Compound, System, Theory, Remark, XPS chemical shift ΔEb of the Zn 2p level relative to its mean in the defect-free film [eV]
amorphous gallium-zinc oxide (1:1 Ga:Zn), "Zn atom (neighbours O at 1.89, 1.98, 1.99 and 2.20 Å; nearest metal Ga at 2.82 Å; 2.29 Å from the defect) at an O vacancy (charge +2; the missing O was bonded to 2 Ga and 1 Zn; nearest metals Ga at 1.7 Å, Ga at 2.0 Å, Zn at 2.3 Å, Ga at 2.6 Å and Ga at 2.7 Å)", LAK ΔSCF on r2SCAN geometries, "not checked against measurements; a learned potential made the glass; without the cell's charged background, about 0.2 eV higher per unit of positive charge", 0.99
amorphous indium-zinc oxide (1:3 In:Zn), "Zn atom (with a share of the trapped electrons; neighbours O at 1.95 and 1.96 Å; nearest metal In at 2.72 Å; 1.53 Å from the defect) at an O vacancy with one H 3.5 Å away (charge -1; as H on metal; the missing O was bonded to 1 In and 3 Zn; the metals nearest to the vacant site are Zn at 1.5 Å, Zn at 2.0 Å, Zn at 2.1 Å, In at 2.1 Å and In at 3.5 Å)", LAK ΔSCF on r2SCAN geometries, "not checked against measurements; a learned potential made the glass; it may ionize in a larger cell; metals trap two of the electrons, and in HSE06 such forms are almost never as stable as charge +1; without the cell's charged background, about 0.2 eV higher per unit of positive charge", 0.19
amorphous indium-zinc oxide (1:2 In:Zn), "Zn atom (neighbours O at 1.94, 2.03, 2.08, 2.11 and 2.16 Å; nearest metal Zn at 2.68 Å; 2.79 Å from the defect) at interstitial H (charge +1; as a hydroxyl; nearest metals Zn at 2.2 Å, In at 2.5 Å, In at 2.7 Å, Zn at 2.8 Å and Zn at 2.9 Å)", HSE06 ΔSCF on r2SCAN geometries, "not checked against measurements; a learned potential made the glass; without the cell's charged background, about 0.2 eV higher per unit of positive charge", -0.03
amorphous gallium-zinc oxide (1:5 Ga:Zn), "Zn atom (with a share of the trapped electrons; neighbours O at 1.98, 2.07 and 2.09 Å; nearest metal Zn at 2.54 Å; 1.74 Å from the defect) at an O vacancy (charge 0; the missing O was bonded to 4 Zn; nearest metals Zn at 1.3 Å, Zn at 1.7 Å, Zn at 1.8 Å, Zn at 2.9 Å and Zn at 3.5 Å)", r2SCAN ΔSCF, not checked against measurements; a learned potential made the glass, -0.12